First-principles data

Compound & Symmetry & Case & Method & Remark & Result \\
\hline
Ti3MoC3 & Cmcm, no. 63 & (001) surface, film 8.6 angstroms in thickness & r2SCAN+SOC & - & DOS within ~0.2 eV of EF 0.242 states/eV per atom \\
CsCl-type LuCd & - & (110) surface, film 12.8 angstroms in thickness & DFT-PBEsol & - & DOS within ~0.2 eV of EF 0.903 states/eV per atom \\
PtNi2Cu5 & I4/mmm, no. 139 & - & DFT (LDA) & - & DOS within ~0.2 eV of EF 0.758 states/eV per atom \\
VPdAu & I4mm & (100) surface, 11.0 Å film & DFT-PBEsol & - & DOS within ~0.2 eV of EF 1.066 states/eV per atom \\
trimanganese silicide & Pmmn, no. 59 & (001) surface, film 12.7 angstroms in thickness & DFT-PBEsol & doubtful & DOS within ~0.2 eV of EF 0.995 states/eV per atom; spin polarization around the Fermi energy 5.89 %; largest atomic spin magnetic moment 2.489 μB \\
YScSb2 & P-3m1, no. 164 & (10-10) surface, film 14.5 angstroms in thickness & DFT-PBEsol & - & DOS within ~0.2 eV of EF 0.191 states/eV per atom \\
BaIrNiAs2 & I-4m2, no. 119 & - & r2SCAN-L & - & DOS within ~0.2 eV of EF 0.920 states/eV per atom \\
ScRu4Sn6 & I-42m, no. 121 & (001) surface, film 14.6 angstroms in thickness & DFT (LDA) & - & DOS within ~0.2 eV of EF 0.517 states/eV per atom \\
barium cobaltite & Cmcm, no. 63 & (100) surface, film 8.5 angstroms in thickness & DFT-r2SCAN & - & DOS within ~0.2 eV of EF 0.175 states/eV per atom; spin polarization around the Fermi energy 49.35 %; largest atomic spin magnetic moment 1.984 μB \\
InGaAsSb & P4mm, no. 99 & (110) surface, film 8.1 angstroms in thickness & DFT-r2SCAN & - & DOS within ~0.2 eV of EF 0.150 states/eV per atom \\
CoPt & P4/nmm, no. 129 & (001) surface, film 7.2 angstroms in thickness & DFT (LDA) & - & DOS within ~0.2 eV of EF 1.266 states/eV per atom; spin polarization around the Fermi energy -45.35 %; largest atomic spin magnetic moment 1.757 μB \\
Pd8AuZn2 & C2/m, no. 12 & (001) surface, film 11.8 angstroms in thickness & DFT-HSE06 & - & DOS within ~0.2 eV of EF 0.457 states/eV per atom \\
Y3AsS2 & P-3m1, no. 164 & (10-10) surface, film 6.8 angstroms in thickness & DFT-r2SCAN & - & DOS within ~0.2 eV of EF 0.377 states/eV per atom \\
NbPdSi & P-62m & (10-10) surface, 14.8 Å film & mBEEF & - & DOS within ~0.2 eV of EF 0.628 states/eV per atom \\
Nb6Cu7 & R-3m, no. 166 & (10-11) surface, film 12.6 angstroms in thickness & DFT-HSE06 & - & DOS within ~0.2 eV of EF 0.683 states/eV per atom \\
TaMoS3Se & Cm & sheet, 2 layers & r2SCAN+D3(BJ) & - & DOS within ~0.2 eV of EF 0.476 states/eV per atom \\
Mg4ZnSn3 & P4/mmm & (110) surface, 9.1 Å film & HISS & doubtful & DOS within ~0.2 eV of EF 0.218 states/eV per atom \\
Li2UN2 & P-3m1, no. 164 & (11-20) surface, film 6.9 angstroms in thickness & PBEsol+SOC & - & DOS within ~0.2 eV of EF 0.993 states/eV per atom; largest atomic spin magnetic moment 1.471 μB; largest single-atom μ_orb (magnitude) 1.269 μB \\
InAlAsSb & Pmmn, no. 59 & - & DFT (LDA) & - & DOS within ~0.2 eV of EF 0.388 states/eV per atom \\
Ba4Mg3Ag & P4/mmm, no. 123 & (110) surface, film 8.9 angstroms in thickness & DFT-r2SCAN & - & DOS within ~0.2 eV of EF 1.098 states/eV per atom \\
NiAs-type aluminum phosphide & - & (10-10) surface, film 18.6 angstroms in thickness & DFT (LDA) & - & DOS within ~0.2 eV of EF 0.224 states/eV per atom \\
Ru3Pt5 & P4/mmm & (110) surface, 3.8 Å film & DFT (LDA) & doubtful & DOS within ~0.2 eV of EF 1.394 states/eV per atom \\
Mo2RhNi & I4/mmm & - & DFT-PBEsol & - & DOS within ~0.2 eV of EF 0.949 states/eV per atom; Fermi-surface average of vF 3.506 10⁵ m/s \\
Co2PtNi3Al6 & P2/m, no. 10 & (100) surface, film 12.2 angstroms in thickness & DFT-HSE06 & - & DOS within ~0.2 eV of EF 0.252 states/eV per atom; spin polarization around the Fermi energy -2.77 %; largest atomic spin magnetic moment 1.740 μB \\